Calculated properties

D1a WNi4 | r2SCAN + SOC (remark: not checked against measurements) | squared Drude plasma frequency (ħω_p)² along a: 7.62 eV² | square of the intraband plasma energy along the c axis: 15.2 eV²
orthorhombic HfAu3 [Pmmn, orthorhombic], cell chosen so that a < b | RPBE (remark: not checked against measurements) | squared Drude plasma frequency (ħω_p)² along a: 18.6 eV² | squared Drude plasma frequency (ħω_p)² along b: 31.0 eV² | square of the intraband plasma energy along the c axis: 12.7 eV²